Calculated properties

## t-tellurium, (0001) in-plane biaxial strain of -2.4%
PET-OMat-S+D3(BJ) (machine-learned potential) results
E_strain: 0.982 meV per atom
mean in-plane stress (negative in compression): -0.220 GPa